the reaction 29 NiSi(s) + Ni(EtCp)2(g) → 15 Ni2Si(s) + 14 SiC(s) + 9 H2(g) | rev-vdW-DF2 (remark: this method missed its lab check, putting depositions too far uphill) | electronic reaction energy: -4.05 eV | reaction free energy with each gas at 1 bar (200 °C): -9.72 eV | reaction free energy with each gas at 1 bar (300 °C): -10.52 eV | reaction free energy with each gas at 1 bar (400 °C): -11.30 eV
rearranged, initially bare monoclinic ZrO2(001) surface at an adsorbed HCl coverage of 5.6 nm⁻², 1.07 nm² cell | r2SCAN+rVV10 (remark: a rebuilt layer, which a real surface needn't reach) | shift of the vacuum level from the unmodified surface (against the potential deep in the slab): 0.24 eV
gaseous PMe2(NHMe), name: dimethyl(methylamino)phosphine | G0W0@ωB97X-D3(BJ)//ωB97X-D3(BJ) | binding energy of occupied level 7 (counted from the highest, with levels of like energy grouped): 14.7 eV | binding energy of occupied level 8 (counted from the highest, with levels of like energy grouped): 14.9 eV | binding energy of occupied level 9 (counted from the highest, with levels of like energy grouped): 15.3 eV | binding energy of occupied level 10 (counted from the highest, with levels of like energy grouped): 16.2 eV | binding energy of occupied level 11 (counted from the highest, with levels of like energy grouped): 18.2 eV
α-cristobalite SiO2(101) surface with 4.9 single silanol groups per nm², loss peak (mostly the O-H stretch of weakly hydrogen-bonded OH bonded to Si; the higher in wavenumber of 2 such) in the infrared difference spectrum (after less before, reacting groups only, field normal to the surface, 20 cm-1 line width) of the step O-HfBr3* + H → O-HfBr2* + HBr (earlier: HfBr4 binds at O-H and loses Br as HBr), 1.6 nm² cell | r2SCAN+rVV10 (remark: not checked against measurements; the product may have lower forms) | infrared intensity lost (per cell, as that of one line of the same height): 92 km/mol
a single N adatom on Al(100) | DFT (PBEsol) (remark: the same calculation in r2SCAN+rVV10 missed its lab check on barriers) | hopping diffusion barrier in the easiest direction: 0.484 eV
interstitial Rh in amorphous MgSiO3, charge +1, mean over cells | PBEsol on r2SCAN geometries (remark: not checked against measurements; a learned potential made the glass; the glass settles at the lowest site, which raises the barrier) | barrier to migrate 10 Å from its lowest site: 2.26 eV
amorphous multicomponent oxide with In, Ga and Zn cations in a mole ratio of 2:1:1, O atom (bonded to 1 In and 3 Zn; 3.33 Å from the defect) at interstitial H (charge +1; as a hydroxyl; nearest metals Zn at 2.5 Å, In at 2.6 Å, Zn at 2.7 Å, Ga at 2.9 Å and Zn at 2.9 Å) | HSE06 on r2SCAN geometries (remark: such values missed their lab check; a learned potential made the glass; includes a lasting rearrangement of the glass) | quadrupole coupling C_Q of ¹⁷O: -1.25 MHz
amorphous Hf2Si2O5N2, reaction Hf-O + H2 → Hf-H + H-O of one molecule with one Hf-O bond, at one 2.33 Å bond picked as typical, with the attacked Hf bonded to 5 O and 2 N, and the leaving O to 1 Si and 2 Hf at angles of 87° and 108° to the bond | transition-state theory on r2SCAN+rVV10 (remark: not checked against measurements; a learned potential made the glass; the search is unsure in glasses with a metal; the attacked bond doesn't fully break; no tunnelling or back reaction) | log10 of the rate per bond in s⁻¹ (in equilibrium with the gas at 1 bar, 400 °C): -6.9 | log10 of the rate per bond in s⁻¹ (in equilibrium with the gas at 1 bar, 900 °C): -1.3
Hf0.5Zr0.5O2 (polar orthorhombic, No. 29) doped with Mg and Nb on 6.25% and 12.5% of the cation sites respectively, stress-free, one quasi-random Hf13Zr13Nb4Mg2O64 cell, uniform polarization reversal with oxygen crossing the cation planes, through Pbcm | r2SCAN+rVV10 | volume per cation site (at the transition state): 32.34 Å³ | computed band gap (at the transition state): 3.03 eV
Si2CN4 (Aea2, no. 41), Ga(C) center | HSE06 hybrid DFT (remark: not checked against measurements) | zero phonon line (electron capture at charge 0): 4.16 eV | relaxation energy (electron capture at charge 0): 0.80 eV | mean phonon energy (electron capture at charge 0): 88 meV | lower bound on the Huang Rhys factor (electron capture at charge 0): 9.2 | classical barrier to nonradiative capture (electron capture at charge 0): 3.51 eV | emission peak if radiative (electron capture at charge 0): 3.36 eV
reaction MoH2Cp2* → MoH2(cyclo[CCHCHCHCH])(Cp)* + H* on Si-terminated tetragonal MoSi2(112) precovered with 7.3 H per nm², 1.65 nm² cell | optB88-vdW//rev-vdW-DF2 (remark: the same calculation in rev-vdW-DF2 missed its lab check on clean surfaces' barriers; the clean surface's value is doubtful) | energy of the transition state less that on the clean surface, both relative to the gas: -0.07 eV
am-HfO2 with a surface OH concentration of 6.7 per nm², surface Hf atom (bonded to 6 O, and to C of the adsorbate; 3.1 Å below the adsorbate-free surface's top heavy atom; one of 2 alike) beside intact adsorbed CH2, coverage 0.84 per nm² | PBEsol ΔSCF on r2SCAN+rVV10 geometries (remark: its lab check passed, but had no case like this; one small patch, and a learned potential made the glass; its calibration, in a metal, may not carry over; at best metastable, as a reacted form is lower; a bond of the surface opens; less sure for a transition metal in a compound) | core-level Hf 4f7/2 binding energy (from the vacuum level of the adsorbate-free surface, calibrated to one measured line): 20.34 eV